Calculations on TiO2 [Pnma] with PBEsol yield a relative permittivity ε$_{r}$ (electronic contribution, averaged over directions) of 4.350, a static refractive index n(0) averaged over directions of 2.086 and a lowest zone-center optical phonon frequency (negative if imaginary) of 20.77 cm^-1. Experiment gives TiO2 (anatase, I41/amd) a refractive index of 2.54 (at 550 nm, mean over crystal directions). Experiment gives TiO2 (rutile, P42/mnm) an electronic permittivity of 7 (single crystal, direction not clearly stated).
Calculations on tetragonal Ca$_{2}$ZnN$_{2}$ [I4/mmm] (+1.6% biaxial strain parallel to (001)) with PBEsol (remark: doubtful) yield a relative permittivity ε$_{r}$ (electronic contribution, averaged over directions) of 6.396 and a static refractive index n(0) averaged over directions of 2.529.